We ran r2SCAN on tetragonal intermetallic CoPt$_{4}$Ni (space group P4/mmm) and found that its C$_{13}$ is 189.0 GPa, its C$_{33}$ is 311.3 GPa, its C$_{44}$ is 113.6 GPa, its largest atomic spin magnetic moment is 2.250 Bohr magnetons, its Poisson's ratio (Voigt–Reuss–Hill average) is 0.320 and its longitudinal sound velocity v$_{l}$ (polycrystalline) is 4.584 km/s.
We ran r2SCAN on the (100) surface plane of tetragonal intermetallic BaScAu (space group P4/nmm) (14.5 Å film) and found that its mean distance to the closest neighbouring atom is 2.908 Å, its extent of the slab's atomic coordinates along the surface normal is 12.64 Å and its shortest interatomic distance is 2.653 Å.
When the (100) surface of Zr2TaSi2 (space group P4/mbm) (6.8 Å film) is calculated with PBEsol, the work function φ is 3.78 eV.
When a neutral vacant magnesium site in orthorhombic magnesium tin oxide (MgSn$_{2}$O$_{3}$) (space group Pmmn) (24-atom cell, from the pure elements) is calculated with HSE06+D3(BJ) (remark: doubtful: it includes the strain energy of another functional's geometry), the ΔE$_{f}$ is 5.27 eV.
When silicon at the germanium position in orthorhombic IrCuGeS$_{4}$ (space group Imma) (1 in 4) is calculated with r2SCAN, the a is 6.952 Å, the lattice parameter b is 7.098 Å, the unit-cell parameter c is 9.760 Å, the average distance from the dopant site to its 6 nearest neighbors is 2.339 Å and the atomic volume change ΔΩ/Ω$_{0}$ is -1.125 %.
When a neutral aluminum antisite on the ruthenium site in tetragonal intermetallic Mo$_{5}$RuAl$_{2}$ (space group P$\bar{4}$m2) (32-atom cell) is calculated with PBEsol, the average DOS within approximately ±0.4 eV of the Fermi level is 0.547 states/eV per atom.
We ran r2SCAN on a neutral Ag-on-Pt antisite (site 3 of 5) in Pt12AgZn3 (space group P4/mmm) (32-atom cell, from the pure elements) and found that its ΔE$_{f}$ is 0.53 eV.
We ran LDA on YFeF6 (space group Fm-3m) (remark: doubtful) and found that its electron effective mass is 3.96 m0.
When a sheet of W3S4Te2 (space group Cm) (1 layer) is calculated with rVV10 (remark: doubtful), the E$_{vac}$ − E$_{CBM}$ is 3.31 eV.
We ran r2SCAN+SOC on antimony at the bismuth position (site 1 of 2) in hexagonal intermetallic Ni$_{2}$InBi (space group P$\bar{6}$m2) (1 in 9) and found that its average DOS within approximately ±0.4 eV of the Fermi level is 0.593 states/eV per atom.
We ran PBEsol on nitrogen at the oxygen position in O3-lithium chromium oxide (1 in 14) (remark: not the ground state) and found that its net spin magnetisation per cell is 20 Bohr magnetons and its largest atomic spin magnetic moment is 2.273 Bohr magnetons.
We ran rVV10 on a neutral vacant antimony site (site 3 of 4) in trigonal Bi$_{2}$Sb$_{4}$S$_{2}$Te$_{7}$ (space group P3m1) (45-atom cell, from the pure elements) and found that its ΔE$_{f}$ is 1.53 eV.
When a neutral germanium self-interstitial in tetragonal scandium ruthenium germanide (ScRu$_{2}$Ge$_{2}$) (space group I4/mmm) (25-atom cell) is calculated with SG4, the average DOS within approximately ±0.4 eV of the Fermi level is 0.500 states/eV per atom.
We ran PBEsol on copper at the palladium position in tetragonal palladium nickel aluminum phosphide (Pd$_{4}$NiAlP) (space group P4/mmm) (1 in 16) and found that its substitutional energy is 0.82 eV.
When lutetium at the scandium position (4-fold site) in orthorhombic Sc$_{5}$Si$_{2}$Sb (space group Fmmm) (1 in 20) is calculated with PBEsol, the average DOS within approximately ±0.4 eV of the Fermi level is 1.195 states/eV per atom.
When tantalum at the niobium position (14-fold site) in monoclinic Nb$_{6}$CP$_{2}$ (space group C2/m) (1 in 18) is calculated with LDA (remark: doubtful: it includes the strain energy of another functional's geometry), the substitutional energy is 0.06 eV.
We ran r2SCAN+SOC on a neutral silver self-interstitial in hexagonal intermetallic PdAuAg$_{6}$ (space group P$\bar{6}$m2) (24-atom cell) and found that its average DOS within approximately ±0.4 eV of the Fermi level is 0.263 states/eV per atom.
When a neutral Ta-on-Si antisite in Ta4CoSi (space group I422) (24-atom cell) is calculated with HSE06, the average DOS within approximately ±0.4 eV of the Fermi level is 0.593 states/eV per atom.
We ran optB88-vdW on Pt5S5Se3Te2 (space group P3m1) and found that its average DOS within approximately ±0.4 eV of the Fermi level is 0.282 states/eV per atom.
When rhombohedral strontium calcium hafnium antimonide (Sr$_{3}$CaHf$_{4}$Sb$_{8}$) (space group R$\bar{3}$m) is calculated with PBEsol, the ΔE$_{f}$ is -0.75 eV per atom.
When the (100) surface plane of tetragonal silver phosphide (Ag$_{8}$P) (space group I4/mmm) (8.6 Å film) is calculated with PBEsol, the average DOS within approximately ±0.2 eV of the Fermi level is 0.282 states/eV per atom.
We ran PBEsol+DMFT on monoclinic intermetallic MnPdNi$_{3}$ (space group Cm) and found that its maximum dynamically screened moment of a d shell in the paramagnetic state is 2.910 Bohr magnetons and its maximum instantaneous local moment of a d shell is 3.250 Bohr magnetons.
We ran r2SCAN on the (100) surface plane of tetragonal intermetallic ScZrTiAl (space group P4/nmm) (10.4 Å film) and found that its average DOS within approximately ±0.2 eV of the Fermi level is 1.191 states/eV per atom.
We ran r2SCAN+SOC on a neutral lanthanum antisite on the indium site (12-fold site) in tetragonal intermetallic LaAuIn$_{5}$ (space group P4/mmm) (28-atom cell) and found that its average DOS within approximately ±0.4 eV of the Fermi level is 0.405 states/eV per atom.
When cobalt at the palladium position in orthorhombic intermetallic PdAg$_{5}$ (space group Cmmm) (1 in 6) is calculated with r2SCAN+rVV10, the average DOS within approximately ±0.4 eV of the Fermi level is 0.273 states/eV per atom, the spin polarization ratio near the Fermi energy is -2.86 %, the net spin magnetisation per cell is 2.007 Bohr magnetons and the largest atomic spin magnetic moment is 2.042 Bohr magnetons.
We ran DSH on Al8AsP3Sb4 (space group C2) and found that its calculated band gap is 1.85 eV.
We ran HSE06 on the (11$\bar{2}$0) surface plane of rhombohedral potassium magnesium cadmium arsenide (KMg$_{2}$Cd$_{2}$As$_{3}$) (space group R$\bar{3}$m) (11.0 Å film) and found that its calculated direct gap E$_{g}$,dir is 1.259 eV.
When the (10-11) surface of W7Cr6 (space group R-3m) (4.1 Å film) is calculated with MACE-MPA-0 (machine-learned potential), the surface energy is 2.99 J/m².
We ran r2SCAN on Ga2PAs (space group Pmc21) and found that its ΔE$_{f}$ is -0.47 eV per atom.
We ran PBEsol on a neutral iodine self-interstitial in trigonal MnTlAsI$_{6}$ (space group P312) (27-atom cell) and found that its largest atomic shift in the host crystal is 2.141 Å.
When trigonal lanthanum gold zinc arsenide (LaAuZnAs$_{2}$) (space group P3m1) is calculated with HSE06, the average DOS within approximately ±0.2 eV of the Fermi level is 0.021 states/eV per atom.
We ran v2-sregTM on a slab model of the (110) surface of intermetallic Hf$_{5}$In$_{3}$ (about 11 Å thick ({100} on the underlying cubic axes), with Sn for the outermost In) and found that its average DOS within approximately ±0.2 eV of the Fermi level is 0.899 states/eV per atom.